DFT results

When Co₂Ge₃(010) in C2/c (7.4 Å film) is calculated with r²SCAN+rVV10, the average DOS within approximately ±0.2 eV of the Fermi level is 0.417 states/eV per atom. We ran PET-MAD-S 1.6 (machine-learned potential) on lead incorporated on the barium sublattice in BaLa₂ZnO₅ in I4/mcm (1 in 4) and found that its substitution energy is 4.24 eV.